With DFT-r2SCAN, we obtain for orthorhombic MnFe6Pd [Pmm2] a net magnetic moment μ of 2.6 μB/atom.
With PBEsol+U, we obtain for trigonal CrGaF6 [P3] a net magnetic moment μ of 0.4 μB/atom.
Calculations on PtFe15 [Pm-3m] (-1% uniaxial strain along [001]) with DFT-PBEsol yield a net magnetic moment μ of 2.2 μB/atom.
Calculations on tetragonal TiCo4Al3 [I4/mmm] (pressure: 12 GPa) with AM05 yield a net magnetic moment μ of 0.0 μB/atom.
With DFT-r2SCAN, we obtain for Mn3Fe3PtCo [P4mm] (+1.5% biaxial strain in the (001) plane, other dimensions held) a net magnetic moment μ of 2.5 μB/atom.
Calculations on cubic Co13Sn3 [Pm-3m] with DFT-r2SCAN yield a net magnetic moment μ of 1.4 μB/atom.
Calculations on Ti2Ir2Co2ZnGa [P-4m2] with r²SCAN+SOC yield a net magnetic moment μ of 0.2 μB/atom.
With DFT-r2SCAN, we obtain for VSnS3Se [Ima2] (-1% biaxial strain in the (001) plane) a net magnetic moment μ of 0.2 μB/atom.
Calculations on trigonal RuNi6Ag3 [P3m1] with DFT-r2SCAN yield a net magnetic moment μ of 0.3 μB/atom.
Calculations on cubic NaCrF6 [Fm-3m] (constrained to the NaMoF6 lattice) with DFT-r2SCAN yield a net magnetic moment μ of 0.1 μB/atom.
Calculations on orthorhombic Mn3Ga2Si [Cmmm] with HSEsol yield a net magnetic moment μ of 1.9 μB/atom.
With DFT (LDA), we obtain for cubic NbFe4Rh [F-43m] (magnetic configuration: parallel) a net magnetic moment μ of 1.0 μB/atom.
With rVV10, we obtain for monoclinic MnTaSe3 [P2_1/m] (pressure: 1 GPa) a net magnetic moment μ of 0.0 μB/atom.
Calculations on Fe3Cu5 [P2/m] (at 4 GPa) with DFT-HSE06 yield a net magnetic moment μ of 0.0 μB/atom.
With MN15-L, we obtain for D03 Mn3Ge a net magnetic moment μ of 2.4 μB/atom. As measured, Mn3Ge (D0_22, I4/mmm) has a saturation moment per atom of 0.23 μB (298 K, composition Mn3.4Ge).
With DFT-r2SCAN, we obtain for hexagonal VCoSi [P-62m] a net magnetic moment μ of 0.4 μB/atom.